CsRbK2I4 (P2/m) by LDA (remark: without LO-TO splitting) => top optical phonon 129 cm-1
YRhC2 (Amm2), +2% uniaxial strain along [010], other dimensions held by HSE06 (remark: without LO-TO splitting) => top optical phonon 1469 cm-1
Ti-Fe-Zn-Cd compound Ti8Fe2ZnCd (I4/mmm, No. 139), uniaxially strained by +1.5% along [001] by r2SCAN (remark: without LO-TO splitting) => top optical phonon 340 cm-1
Cd5Ag (P4/mmm) by MACE-MPA-0 (machine-learned potential) (remark: without LO-TO splitting) => top optical phonon 117 cm-1